Formula & Space group & System & Functional & Remark & Result \\
\hline
gaseous Co(allyl)(CO)2 & - & name: (allyl)dicarbonylcobalt & CCSD(T)//ωB97X-D3(BJ) & not checked against measurements; spin-contaminated & adiabatic electron affinity 0.70 eV; anion vertical detachment energy 2.16 eV \\
clean Mo(110) & - & band of the skeletal bend at CH bonded to two C and two Mo (the lower in wavenumber of 2 such; 2 modes per cell) at the reacting site before the step C5H5* + H* → CpH (earlier: CpH dissociates at a bond to H), 1.1 nm² surface cell & r²SCAN+rVV10 & such values missed their lab check in r2SCAN+rVV10 & harmonic wavenumber (intensity-weighted mean) 565 cm-1; harmonic wavenumber with D in place of H 495 cm-1 \\
amorphous In-Ga-O with In:Ga = 1:2 & - & O atom (bonded to 1 In and 3 Ga; 3.08 Å from the defect) at an O vacancy (charge 0; the missing O was bonded to 2 In and 1 Ga; nearest metals Ga at 1.5 Å, In at 1.8 Å, In at 2.3 Å, Ga at 3.4 Å and Ga at 3.4 Å) & r²SCAN & not checked against measurements; a learned potential made the glass; with the core hole its sign may differ & initial-state O 1s binding-energy shift (relative to its element's mean in the defect-free film) 0.38 eV; initial-state O 1s binding-energy shift (relative to the same atom without the defect) 0.13 eV \\
Si(SiH₃)₂(OH)-H + F⁻ + NH₄⁺ (aq), Si-H bond cleavage (Si cluster) & - & associative mechanism, 3 additional explicit waters, preformed etchant complex at 1 mol/L & LC-ωPBE-D3(BJ)/SMD//B3LYP-D4 & this method missed its lab check & Gibbs energy of the reactant complex relative to the separated reactants (25 °C) 17.9 kJ/mol; Gibbs energy of the first transition state relative to the separated reactants (Si-F forms, 25 °C) 45.6 kJ/mol; Gibbs energy of the intermediate relative to the separated reactants (adduct, 25 °C) 33.7 kJ/mol; Gibbs energy of the second transition state relative to the separated reactants (Si-H breaks and H transfer, 25 °C) 78.4 kJ/mol; Gibbs energy of the product complex relative to the separated reactants (25 °C) -41.7 kJ/mol \\
Cl loss from cyclo[CH(SiCl₂)CHCHCHCH]* to the surface, giving cyclo[CH(SiCl)CHCHCHCH]* + Cl*, on Si/Ti-terminated Ti₅Si₃(0001) & - & - & RPBE//rev-vdW-DF2 & not checked against measurements; the program warned about an electronic state & reaction energy (each species adsorbed separately) -0.96 eV \\
TiO₂ in the rutile structure with V on 1 of the Ti sites and N on 1 of the O sites in 16 formula units & - & lowest-energy ordering found, stress-free Cm structure, ideal rutile setting with a ≤ b, clamped single-domain response at 0 K & r²SCAN+rVV10 with PBEsol's Born charges and ε∞ & this method missed its lab check; the cell is polar, so this may be a frozen ferroelectric's response; undoped rutile TiO2 comes out much too soft & lowest principal static permittivity 164; middle principal static permittivity 245; highest principal static permittivity 315 \\
Ga_Si defect near the interface of Si₃N₄ with the polar faces of GaN & - & Ga-face (0001) GaN/a-Si₃N₄ interface 1, site 4.0 Å into the Si₃N₄, bonded to 4 N & HISS & one site in one model; a metastable level in HSE06; its rebonding leaves an atom further out short of a bond; involves a charge at which the stack's own anions bond to each other; the same calculation in HSE06 missed its lab check & transition level above valence band of GaN (+1/0) 1.67 eV \\
O/4H-SiC(112̄0) at 14.9 O per nm², starting from the bare surface & - & 1.07 nm² supercell & r²SCAN+rVV10 & a lower structure may exist; a rebuilt layer, which a real surface needn't reach & mean Bader charge before the modification (surface Si bonded to 1 O of the added atoms) 2.91 e; mean Bader charge after the modification (surface Si bonded to 1 O of the added atoms) 2.99 e; mean length of the intact back bonds to C before the modification (surface Si bonded to 1 O of the added atoms) 1.887 Å; mean length of the intact back bonds to C after the modification (surface Si bonded to 1 O of the added atoms) 1.900 Å \\
Ru(CH₃CH(CH₂)CH₃)Cl₃* + H* → RuCl₃* + CH₃CH(CH₃)CH₃* on the Al/Ru-terminated RuAl(110) surface & - & - & r²SCAN+rVV10//rev-vdW-DF2 & the same calculation in rev-vdW-DF2 missed its lab check; the slab's lower magnetic state isn't used & activation barrier from the separately adsorbed reactants 1.11 eV \\
gaseous Hf(NH2)3(NMe2) & - & name: triamido(dimethylamido)hafnium & CCSD(T)//ωB97X-D3(BJ) & not checked against measurements & vertical ionization energy 8.13 eV; adiabatic ionization energy 7.31 eV \\
N₂OSi₂ & No. 36 & substitutional C on the N site paired with a N antisite on the O site, charge +1, spin 1/2, about C1 symmetry, nucleus: Si with 1 O at 1.61 Å, 2 N at 1.72 to 1.73 Å and 1 C at 1.89 Å, 2.93 Å from the atom with the most spin & PBEsol on HSE06 geometries & the isotropic part lacks core polarization & isotropic ²⁹Si hyperfine coupling a -38.4 MHz; axial ²⁹Si hyperfine coupling b (A∥ = a + 2b) -5.60 MHz \\
In-N bond breaking by H₃PO₄(aq) in InN modeled as an In(OH)F(H₂O)-NHIn(OH)₂(H₂O) cluster & - & with 3 extra explicit water molecules and 1 M etchant, route where the new group first attaches to the metal & LC-ωPBE-D3(BJ)/SMD//B3LYP-D4 & this method missed its lab check; the change with temperature is unreliable; the metal has fewer neighbors than in many solids, so may react far more easily than its film; the metal may hold too few waters; ωB97M-V's barriers on metals are below measured ones; forms with a further bridge, which can be much lower, were left out & log10 of the Eyring rate per bond in s⁻¹ (80 °C, 1 mol/L of etchant) 1.1; log10 of the Eyring rate per bond in s⁻¹ (160 °C, 1 mol/L of etchant) 3.0 \\
diffusion of the pair of substitutional S and a vacancy on Cu sites along the Σ5 (310)[001] symmetric tilt grain boundary in θ-CuAl2 & - & - & r²SCAN & not checked against measurements; the defect's lowest form includes an antisite, and might come apart; a path might leave an antisite behind; a lower path may exist & migration barrier (along [1-30]) 2.78 eV; migration barrier in the easiest direction minus the bulk's 0.15 eV; migration barrier in the easiest direction minus the bulk's, plus the segregation energy -0.64 eV \\
amorphous In-Ga-Zn oxide (In:Ga:Zn = 1:4:1) & - & O atom (bonded to 1 In and 2 Ga; to 2 In and 2 Ga without the defect; 3.57 Å from the defect) at an O vacancy holding one H (charge -1; as H on metal; the missing O was bonded to 1 In and 2 Ga; nearest metals In at 1.8 Å, Ga at 1.8 Å, Ga at 2.4 Å, Ga at 3.2 Å and Ga at 3.3 Å) & r²SCAN & not checked against measurements; a learned potential made the glass; metals trap two of the electrons, and in HSE06 such forms are almost never as stable as charge +1; without the cell's charged background, about 0.2 eV higher per unit of positive charge; with the core hole its sign may differ & initial-state O 1s binding-energy shift (relative to its element's mean in the defect-free film) 0.05 eV; initial-state O 1s binding-energy shift (relative to the same atom without the defect) -0.11 eV \\
monoclinic O₂Zr & No. 14 & substitutional Sc on the Zr site paired with substitutional Si on the Zr site, charge -1, atom: O with 1 Si at 1.65 Å, 1 Zr at 2.22 Å and 1 Sc at 2.31 Å, 1.7 Å from the defect & PBEsol ΔSCF on r²SCAN geometries & such values missed their lab check & core-level O 1s binding-energy shift (relative to the same site in the perfect crystal) 0.42 eV; core-level O 1s binding-energy shift (relative to the mean over O's sites in the perfect crystal) 0.20 eV \\
amorphous Ga-Zn-O with Ga:Zn = 1:2 & - & O atom (bonded to 1 Ga and 3 Zn at 1.87 to 2.19 Å), pristine structure from quench run 3 & HSE06 on r²SCAN geometries & such values missed their lab check; a learned potential made the glass; the sign means little, as η is near 1 & quadrupole coupling C_Q of ¹⁷O 3.13 MHz \\
wurtzite GaN & P63mc & In on Ga's site next to Mg on Ga's site, charge 0, spin 1/2, about C1 symmetry, nucleus: Ga with 4 N at 1.91 to 1.96 Å, 1.91 Å from the atom with the most spin, the highest in isotropic coupling's size of 3 such & DD-PBE0 on HSE06 geometries & may not be the lowest state of this charge; the cell is far too small for this state; sensitive to the k-mesh; the isotropic part lacks core polarization & isotropic ⁶⁹Ga hyperfine coupling a -37.4 MHz; axial ⁶⁹Ga hyperfine coupling b (A∥ = a + 2b) 1.22 MHz \\
initially clean Al(100) surface with F at a coverage of 12.6 × 10¹⁴ cm⁻² & - & recoil ejection of Al from the surface, kick along the outward normal to the Al atom, which has 6 Al-F and 2 Al-Al bonds to the surface and lies 1.16 Å below the highest atom, 1.27 nm² cell at 0 K, one trajectory after a recoil of 13.11 eV & r²SCAN molecular dynamics & - & force pulling the Al back (at 5.74 fs) 9.52 eV/Å; force pulling the Al back (at 12.86 fs) 5.92 eV/Å; force pulling the Al back (at 20.32 fs) 1.67 eV/Å; force pulling the Al back (at 30.25 fs) 0.70 eV/Å; force pulling the Al back (at 40.91 fs) 0.68 eV/Å; force pulling the Al back (at 50.21 fs) 0.86 eV/Å \\
hexafluorobutadiene adsorbed on Si(100)-(2×1), with one F on each dimer atom & - & adsorbed as the whole molecule, 0.85 per square nanometre & ωB97M-V//r²SCAN+rVV10 & not checked against measurements; at best metastable, as a reacted form is lower in r2SCAN+rVV10 & adsorption energy (negative if bound) -0.40 eV \\
one Cl atom on free-standing monolayer h-BN with a six-atom pore (one ring) whose 6 edge atoms are each terminated by one H & - & permeation TS & rev-vdW-DF2 on r²SCAN+rVV10 geometries & - & net spin moment 1 μB \\
amorphous Ga-Zn-O with Ga:Zn = 1:5 & - & O atom (bonded to 1 Ga and 3 Zn; 2.72 Å from the defect) at an O vacancy (charge 0; the missing O was bonded to 4 Zn; nearest metals Zn at 1.6 Å, Zn at 1.7 Å, Zn at 1.9 Å, Zn at 2.4 Å and Zn at 3.1 Å) & LAK on r²SCAN geometries & such values missed their lab check; a learned potential made the glass & quadrupole coupling C_Q of ¹⁷O -2.30 MHz \\
the gas-phase protolysis HfCl3F + HF → HfCl2F2 + HCl & - & - & transition-state theory with Eckart tunneling on PW6B95-D3(BJ)//ωB97X-D3(BJ) & the same calculation in ωB97M-V missed its lab check on rates & log10 of the rate constant in cm³ molecule⁻¹ s⁻¹ (100 °C, high-pressure limit) -13.2; log10 of the rate constant in cm³ molecule⁻¹ s⁻¹ (200 °C, high-pressure limit) -13.1; log10 of the rate constant in cm³ molecule⁻¹ s⁻¹ (300 °C, high-pressure limit) -13.1; log10 of the rate constant in cm³ molecule⁻¹ s⁻¹ (400 °C, high-pressure limit) -13.0 \\
cuprite Cu₂O & - & substitutional N on the O site paired with an interstitial H atom, charge 0, Cs symmetry, local vibrational mode: the 4th highest of 5, in a phonon gap & r²SCAN & its lab check passed, but had no case like this; the structure may be metastable in r2SCAN & isotope shift of the harmonic wavenumber (¹⁵N in place of ¹⁴N at the defect's N) -9.5 cm-1 \\
AlSb & F-43m & Hf on Al's site, charge +1, no free-carrier scattering, 1e20 defects/cm³ & PBEsol (partly with r²SCAN force constants) + T-matrix and Boltzmann transport & the same calculation in r2SCAN missed its lab check on dopants that give free carriers & lattice thermal conductivity at 300 K (with only the defect's mass change) 20.4 W/(m K) \\